First-principles data

Compound	Space group	System	Functional	DOS near EF (about ±0.2 eV) [states/eV per atom]
Na6CdGe2	C2/m	(010) surface plane, 10.4 Å thick film	HSE12s	0.201